DFT results

Zr2Rh2In [P4/mbm] by r2SCAN+D3(BJ)-ATM+SOC => E_f -0.8 eV per atom
AgAuAs2O4 [Pm, No. 6] by r2SCAN+D3(BJ) => E_f -0.7 eV per atom
In3Te [R-3m, No. 166] by r2SCAN => E_f -0.2 eV per atom
Ba2As [Fm-3m] by vdW-DF3-opt2 (remark: doubtful: it includes the strain energy of another functional's geometry) => E_f -0.9 eV per atom
HgPbGe4Se4Te2 [Cm, No. 8] by PBEsol => E_f -0.2 eV per atom
Nb3Br8 [P-3m1, No. 164], 2D sheet, number of layers: 1 by LDA (remark: doubtful: it includes the strain energy of another functional's geometry) => E_f -1.3 eV per atom
Ag6Ni2RhAu3 [Cmmm, No. 65] by PBEsol => E_f 0.1 eV per atom
Cs4RhO4 [C2/m, No. 12] by HSE06 => E_f -1.1 eV per atom
CsK2Au3C6 [C2/m] by PBEsol (remark: doubtful: it relaxed to a cell whose proportions differ from the given one's by over 8%) => E_f 0.3 eV per atom
PtInF6 [C2/m, No. 12], 2D sheet, number of layers: 1 by optB88-vdW => E_f -1.8 eV per atom
Zn3CdGe2Pb2As8 [C2] by AM05 (remark: doubtful: it includes the strain energy of another functional's geometry) => E_f 0.0 eV per atom
Ti4C3As [P63/mmc, No. 194] by r2SCAN => E_f -1.1 eV per atom
La4RuAu3 [Pmm2] by r2SCAN+SOC => E_f -0.8 eV per atom
BaCaCu2Si2 [P-3m1] by PBEsol => E_f -0.3 eV per atom
YPt2Pd3 [R-3m, No. 166] by PBEsol => E_f -0.6 eV per atom
LaCN2F [Cmcm, No. 63] by PBEsol => E_f -1.7 eV per atom
Ba2GeO4 [P21/m, No. 11] by LAK (remark: doubtful: it includes the strain energy of another functional's geometry) => E_f -2.7 eV per atom
Sr8N4O [F-43m, No. 216] by PBEsol => E_f -0.9 eV per atom
kotulskite (PdTe) [P63/mmc, No. 194] by PBEsol => E_f -0.4 eV per atom [experiment: formation enthalpy -9 kcal/mol (298 K)]
Au6Ag2Ge [Cmmm] by PBEsol => E_f 0.0 eV per atom
CsHgBrICl [P21/m, No. 11] by GAM => E_f -1.1 eV per atom
BGO (Bi4Ge3O12) by r2SCAN => E_f -1.6 eV per atom
SrCa4Au2 [P21/m, No. 11] by LDA (remark: doubtful: it includes the strain energy of another functional's geometry) => E_f -0.5 eV per atom
CaBi [P4/mmm, No. 123] by r2SCAN+D3(BJ) => E_f -0.9 eV per atom